γ-polytype InSe (R3m) where As occupies 2% of the Se sites, dopant density 3.4 × 10²⁰ cm⁻³, bulk layered crystal, periodic array of neutral dopants, site beside 3 In (in its layer's lower half, along z), at the undoped r2SCAN+rVV10 lattice, site symmetry 3m / r²SCAN+rVV10 (remark: not checked against measurements; another form is close in energy, and other methods may prefer it) / linear lattice strain per dopant density -2.63 Å³ / calculated change in the band gap from the dopants' lattice strain alone -0.075 eV